Simulation summary

PbMg2SeTe2 (space group Imm2, orthorhombic), -1% uniaxial strain along [010] by HSE06@PBE => computed band gap 1.8 eV